{"formula": "Zr3GeO8", "sg": "I-42m", "case": "Cu substituting for Ge, 1 in 4", "xc": "HSE", "theoretical maximum gap around the Fermi energy [eV]": 3.412, "theoretical energy gap between occupied and unoccupied states [eV]": 1.752, "total magnetic moment per cell [μB]": 3, "largest atomic spin magnetic moment [μB]": 1.098}